Simulation summary

r²SCAN predicts that F on O's site in amorphous Ga2O3 (at an O site originally bonded to Ga at 1.82 Å, Ga at 1.84 Å, Ga at 1.89 Å, Fermi level at the conduction band minimum, against ½F2 and ½O2) (remark: a learned potential made the glass; not checked against measurements; one site in one model) has a formation energy of the defect in the +1 charge state of 0.41 eV.

RPBE gives Co at the Σ7 (321)[-111] symmetric tilt grain boundary in fcc Cu (one solute atom per 0.96 nm²) (remark: the same calculation in r2SCAN missed its lab check) a minimum segregation energy over all sites, relative to a substitutional site in bulk Cu (negative if bound) of -0.01 eV.

GGA-PBEsol gives migration of the Pd_Ir–V_Ir pair in Ir (iridium) (path: the lowest for long-range travel) (remark: this method missed its lab check) a volume of migration, defined as +∂E_m/∂p of 3.3 Å3, a dE_m/dε for in-plane biaxial strain, (111) plane (ε > 0 in tension, min. over orientations) of -154 meV/%, a maximum ∂E_m/∂ε_biax over orientations, (111) plane, tensile strain positive of -86 meV/%, a min. dE_m/dε over orientations (uniaxial stress ∥ [100], tensile ε > 0) of -192 meV/% and a max. dE_m/dε over orientations (uniaxial stress ∥ [100], tensile ε > 0) of 52 meV/%.

r²SCAN gives an O atom (bonded to 2 In, 1 Ga and 1 Zn; 2.79 Å from the defect) at interstitial H (charge -1; as a hydroxyl; nearest metals Zn at 2.3 Å, Ga at 2.4 Å, Zn at 2.7 Å, In at 2.8 Å and Ga at 2.8 Å) in amorphous InGaZnO_x (In/Ga/Zn molar ratio 3/1/2) (remark: such values missed their lab check; a learned potential made the glass; it may ionize in a larger cell; metals trap two of the electrons, and in HSE06 such forms are almost never as stable as charge +1; includes a lasting rearrangement of the glass) a ¹⁷O QCC (C_Q) of 3.37 MHz and an asymmetry parameter η of the electric field gradient tensor of 0.26.

LDA gives manganese substituted for silicon at the (110) twin boundary in MnP-structured NiSi (2.94 solute atoms per nm²) a m_Mn, magnetic moment of the Mn solute of 3.19 μ_B.

r2SCAN+rVV10//rev-vdW-DF2 predicts that CH3NC(CH3)NCH2/Co(0001) (remark: the same calculation in rev-vdW-DF2 missed its lab check on binding energies) has a harmonic ΔG_ads at 200 °C, 10 Pa of -1.19 eV, a harmonic ΔG_ads at 300 °C, 10 Pa of -0.90 eV and a harmonic ΔG_ads at 400 °C, 10 Pa of -0.61 eV.

a collision-limit estimate on ωB97M-V//PBE0-D3(BJ) gives the gas-phase reaction BiH2(NEt2) → BiH2 + NEt2 (remark: not checked against measurements) a log10(k∞,max/s⁻¹) at 200 °C of 1.8, a log10(k∞,max/s⁻¹) at 300 °C of 4.7 and a log10(k∞,max/s⁻¹) at 400 °C of 6.7.

B2GP-PLYP-D3(BJ)//ωB97X-D3(BJ) gives the gas-phase dissociative ionization e⁻ + AlOCl → AlCl + O⁺ + 2 e⁻ (remark: not checked against measurements) a thermodynamic threshold energy at 0 K of 18.02 eV.

ωB97M-V//ωB97X-D3(BJ) predicts that the gas-phase dissociation CoCl2(tmeda)⁺ → CoCl(tmeda)⁺ + Cl (tmeda: tetramethylethylenediamine) (remark: not checked against measurements) has a reaction energy for dissociation at 0 K of 1.83 eV.

r2SCAN+rVV10//rev-vdW-DF2 predicts that the dissociation of adsorbed CHCHCHCHCHC into adsorbed CCHCHCHCHC and H on Rh(111) (remark: not checked against measurements; the slab's lower magnetic state isn't used) has a reaction energy relative to isolated adsorbed species, without coadsorbate interactions of -0.24 eV.

HSE gives O at an interstitial site in GeAsSe (space group Pnna, no. 52) (remark: a lower state may be missing; a further charge may be stable; a charge may not be stable; this method missed its lab check) a maximum stable charge state, q_max of 0.00 e and a lowest stable net charge of -2 e.

GGA-PBEsol predicts that Ta at the coincidence interface of Cu(111) with Ta-terminated WC-type TaN(0001) (one solute atom per 0.66 nm², matched at 4:3 surface cells, rotated by 30°, TaN strained by -0.6% and -0.6%) (remark: not checked against measurements; an idealized interface, with no sites tried inside the TaN) has a minimum segregation energy over all sites, relative to a substitutional site in bulk Cu (negative if bound) of -0.55 eV.

BEEF-vdW on rescaled rev-vdW-DF2 geometries predicts that iodine substituting for a single silicon atom 0.6 Å beneath the nickel-terminated (100) surface of delta-Ni2Si (axes b < a < c, I relaxes off the site) (remark: the same calculation in rev-vdW-DF2 missed its lab check on pure metals; the clean slab may be magnetic) has a substitutional formation energy E_f (μ_I from gaseous HI minus 1/2 H2, μ_Si from bulk solid Si) of -0.22 eV.

rev-vdW-DF2 predicts that the reaction CH2CHCHCH* → CHCHCHCH* + H* on Si-terminated hexagonal MoSi2(10-11) (remark: the barrier may be far too high, as the path may not begin at the reactant's lowest pose) has a carbon-hydrogen distance in the activated complex (bond being broken) of 1.48 Å, a magnitude of the imaginary vibrational wavenumber at the saddle point, slab kept rigid of 777 cm-1, a net Bader charge of the adsorbate at the transition state of -2.66 e and a zero-point energy correction to the forward activation energy of -0.15 eV.

RPBE//r2SCAN+rVV10 predicts that the reaction ethanedithiol → C2H5S2* + H* (by S-H scission; ethanedithiol = 1,2-ethanedithiol) on bare Ru(0001) (1.01 nm² cell) (remark: not checked against measurements) has a reaction energy from the separated reactants to the adsorbed products, with the surface annealed of -2.30 eV.

GGA-PBEsol predicts that the band of the C-C stretch of CH3 bonded to C (mixed with the rock of CH3 bonded to C; one mode per cell) at the reacting site after the step N-H* + Hf(NEtMe)4 → N-Hf(NEtMe)3* + HNEtMe on β-Si3N4(0001) with surface densities of 6.0 nm⁻² for NH2 and 6.0 nm⁻² for NH (1.5 nm² cell) (remark: the product may have lower forms) has a mean internuclear distance r of the bonds taking part in the stretch of 1.528 Å.

transition-state theory on r2SCAN+rVV10 with rev-vdW-DF2's prefactor predicts that an isolated H adatom on clean β-Mo2N(001) (remark: this method missed its lab check on barriers; the slab's magnetism may be an artefact) has a single-path hopping rate in the second most favorable direction at 25 °C of 9e+07 s⁻¹, a single-path hopping rate in the second most favorable direction at 100 °C of 1e+09 s⁻¹, a single-path hopping rate in the second most favorable direction at 250 °C of 1.6e+10 s⁻¹ and a single-path hopping rate in the second most favorable direction at 400 °C of 7.5e+10 s⁻¹.

LDA predicts that zb-AlN:Ga with Ga on 8.33% of cation sites (stress-free, one quasi-random Al44Ga4N48 cell) (remark: not checked against measurements) has an energy relative to the wurtzite-type (B4) structure of 39.9 meV per formula unit.

r²SCAN gives a freestanding 0.63 nm (110) film of RhAl (rhodium aluminide) (space group Pm-3m, no. 221) (3 atomic layers, with 8 H atoms/nm² adsorbed in an ordered layer on the top face) a relaxed interlayer distance between layers 1 and 2 from the top of 2.112 Å and a relaxed interlayer distance between layers 2 and 3 from the top of 2.091 Å.

DD-PBE0 on HSE06 geometries gives a vacancy of Sr next to interstitial H in tetragonal SrTiO3 (space group I4/mcm) (charge 0, spin 1/2, about C1 symmetry, nucleus: O with 2 Ti at 1.88 to 2.09 Å and 2 Sr at 2.67 to 2.68 Å, 2.66 Å from the atom with the most spin) (remark: this charge is never the stable one; some of the distortion may be the host's own) a ¹⁷O isotropic hyperfine coupling constant of -8.66 MHz, an anisotropic part b of the ¹⁷O hyperfine interaction (A∥ = a_iso + 2b) of -13.4 MHz, a nuclear quadrupole coupling constant of ¹⁷O of -1.77 MHz and a net unpaired spin inside the atomic Voronoi polyhedron of 0.081 electrons.

transition-state theory on rev-vdW-DF2//r2SCAN+rVV10 gives the reaction SiHCl3(g) → SiHCl2* + Cl* (dissociative adsorption; the two halves go to the two atoms of one dimer) at whichever two nearby dimer atoms give the lowest path (bare Si and bare Si) on clean Si(001)-(2×1) (2.36 nm² cell) (remark: r2SCAN+rVV10 missed its lab check on barriers; a barrierless path may exist) a log10 r (r in s⁻¹ per free site), from the gas phase at 1 Torr and 400 °C of 2.2, a log10 r (r in s⁻¹ per free site), from the gas phase at 1 Torr and 600 °C of 2.0, a log10 r (r in s⁻¹ per free site), from the gas phase at 1 Torr and 800 °C of 1.9, a log10 r (r in s⁻¹ per free site), from the gas phase at 1 Torr and 1000 °C of 1.9, a log10 k (s⁻¹) for barrier crossing from the adsorbed state, 400 °C of 10.6 and a log10 k (s⁻¹) for barrier crossing from the adsorbed state, 600 °C of 10.9.

r²SCAN gives Zr5Sb3Se (space group P6_3/mcm, no. 193) (r2SCAN structure) a ρλ along the a axis at constant λ of 25.4 ×10⁻¹⁶ Ω m², a ρλ along the c axis at constant λ of 14.0 ×10⁻¹⁶ Ω m² and a ρλ (constant λ, from direction-averaged σ) of 20.0 ×10⁻¹⁶ Ω m².

HSE06 on r2SCAN+rVV10 geometries gives In-doped polar orthorhombic HfO2 (Pca2₁) with In on 18.8% of cation sites and charge-compensating vacancies on 4.69% of O sites (stress-free, one quasi-random Hf26In6O61 cell, uniform polarization reversal with oxygen crossing the cation planes, through Pbcm) a computed energy band gap (at the transition state) of 3.99 eV.

optB88-vdW//rev-vdW-DF2 predicts that the reaction CH3NCH* → CH2NCH* + H* on Si-terminated CoSi2(111) (remark: not checked against measurements) has a reaction energy relative to isolated adsorbed species, without coadsorbate interactions of 0.73 eV.

r2SCAN on HSE06 geometries gives Zr replacing Si complexed with a native O interstitial in low quartz (silica) (charge +2, spin 1, about C1 symmetry, nucleus: Zr with 5 O at 1.89 to 2.36 Å, part of the defect, 3.45 Å from the atom with the most spin) (remark: the isotropic part lacks core polarization; in a test radical the isotropic part was over 25% off the all-electron value) an axial hyperfine parameter b of ⁹¹Zr (defined by A∥ = a + 2b) of -0.09 MHz.

transition-state theory on ωB97M-V//PBE0-D3(BJ) predicts that the gas-phase reaction WHF4 → WF3 + HF (remark: not checked against measurements; the products need a change of spin) has a lg(k∞/s⁻¹) at T = 200 °C of -7.9, a lg(k∞/s⁻¹) at T = 300 °C of -4.2 and a lg(k∞/s⁻¹) at T = 400 °C of -1.5.

DD-RSH-CAM predicts that Mo at an interstitial site in ordered Ge0.25Si0.75 (space group P-4m2, no. 115) (an ordered alloy) (remark: a lower state may be missing; less sure for a partly filled d or f shell; this method missed its lab check) has a donor level (+/0) above E_v of 0.28 eV and a donor level (+/0) below E_c of 0.61 eV.

rev-vdW-DF2 gives Mo5 cluster on defective freestanding 1L-MoS2, with 1 of every 16 top-face S atoms missing (unreacted with the surface) (remark: the same calculation in r2SCAN+rVV10 missed its lab check; the flat form isn't level) an energy of the heaped or upright form less the flat-lying form of -1.60 eV.

DD-PBE0 on r2SCAN geometries predicts that an Al atom inserted into amorphous SiO2 (mean over cells' lowest sites) (remark: not checked against measurements; a learned potential made the glass) has a transition level (3+/+) above E_v of 4.33 eV and a donor level (+/0) above E_v of 6.85 eV.

HSE predicts that a native O interstitial in monoclinic zirconia (space group P2_1/c, no. 14) (charge +1, spin 1/2, about C1 symmetry, nucleus: Zr with 8 O at 2.05 to 2.79 Å, 2.79 Å from the atom with the most spin) (remark: this charge is never the stable one) has a quadrupole interaction constant eQV_zz/h for zirconium-91 of -35.7 MHz, a η_Q of 0.71, a net unpaired spin inside the atomic Voronoi polyhedron of -0.004 electrons, a local p-channel spin population (PAW-sphere projection) of 0.001 electrons and an integrated d spin density inside the atomic PAW sphere of -0.005 electrons.

HSE06 on r2SCAN geometries predicts that an In atom (bonded to 6 O; 2.88 Å from the defect) at interstitial H (charge -1; as a hydroxyl; nearest metals Zn at 2.6 Å, Zn at 2.7 Å, Zn at 2.8 Å, In at 2.9 Å and In at 3.3 Å) in amorphous InGaZnO4 (cooled at 270 K/ps) (remark: such values missed their lab check, which had only other elements; a learned potential made the glass; metals trap two of the electrons, and in HSE06 such forms are almost never as stable as charge +1; includes a lasting rearrangement of the glass) has a ¹¹⁵In quadrupole coupling C_Q (eQV_zz/h) of 333 MHz.

HSE gives Ni3Sn-type ZrNi3 (r2SCAN structure) a ρλ along the a axis at constant λ of 44.1 ×10⁻¹⁶ Ω m², a ρλ along the c axis at constant λ of 13.6 ×10⁻¹⁶ Ω m² and a ρλ (constant λ, from direction-averaged σ) of 25.2 ×10⁻¹⁶ Ω m².